Simulation summary

Compound, Space group, Theory, Result
RbCoPaS3, Cmcm, r²SCAN, calculated band gap in the presence of spin-orbit coupling 0.00 eV
monoclinic KGa2PaBr8, "P2/m, no. 10", r2SCAN+rVV10 shifted to the HSE06 gap, static refractive index n(0) 2.02; electronic part of the relative permittivity (εel) 4.08; real part of the complex refractive index at 589 nm 2.29; long-wavelength Δn 0.039; Δn(589 nm) 0.413; direct absorption onset at α = 1 μm⁻¹ 1.87 eV
tetragonal Y2CuZn4Al3, "P-4m2, no. 115", r²SCAN, Re(ε) at 633 nm -0.10; imaginary permittivity ε″ at 633 nm 16
FeRu4Ir4, I4/mmm, r²SCAN, nearest-neighbour spacing d(Ru–Ru) 2.61 Å; nearest-neighbour spacing d(Ir–Ir) 2.67 Å; nearest-neighbour Fe–Ir distance 2.69 Å
orthorhombic CrRhIr2, "Ama2, no. 40", r²SCAN, atomic volume 14 Å³/atom
rhombohedral La2Cu2Zn15, "R-3m, no. 166", r²SCAN, Zn 3d orbital occupancy per atom 10; occupied Zn 3d band center relative to the Fermi level -7.57 eV
Cu2InGa2, P63/mmc, r²SCAN, bare intraband plasma frequency ħω_p 7.44 eV; lowest principal unscreened plasma frequency 6.58 eV; lowest plasmon energy ħω_pl 13.03 eV; plasmonic quality factor −ε1/ε2 at 633 nm 0.69; opaque-surface solar absorptance α_sol 20 %; T_vis of a 10 nm film 14 %
tetragonal MgRh2Sb, "P4/mmm, no. 123", r²SCAN, electric field gradient Vzz at Sb -0.98 ×10²¹ V/m²; EFG asymmetry (Sb) 0.00; unsigned quadrupole coupling constant (QCC) of Sb 12.8 MHz; highest Sb NQR frequency 3.85 MHz
trigonal BaCu3GaS4, "P3_221, no. 154", r²SCAN, shear modulus of elasticity 34.2 GPa; tensile modulus 88.5 GPa; Poisson ratio (ν) 0.29; crystal density 4.88 g/cm3; bulk modulus −V(∂P/∂V) 71.3 GPa; universal anisotropy index (5G_V/GR + KV/KR − 6) 0.02
orthorhombic MgPdF4, "Cmmm, no. 65", r²SCAN, E_form -2.6 eV atom⁻¹
tetragonal Nb8RhSi2Sb4, "I-42m, no. 121", r²SCAN, E_form -0.5 eV atom⁻¹
trigonal Zn4Ga2Al3, "P3m1, no. 156", r²SCAN, lightness (L*) 97; CIELAB a* 0.00; b* 0.00; C* value in CIELAB color space 0.00